compound  system  theory  reacting Mo–S bond distance at the saddle point [Å]  reacting Mo–Cl bond distance at the saddle point [Å]  reacting Cl–Si bond distance at the saddle point [Å]
pristine Si–Co–Si trilayer-terminated CoSi2(111)  reaction [C4H9S]* + MoCl5 → Cl* + [C4H9S]MoCl4 at a full inhibitor layer of butanethiol (bound by BuSH → C4H9S* + H*; 3.6 per nm²), 1.10 nm² cell  r2SCAN+rVV10  2.60  3.37  3.28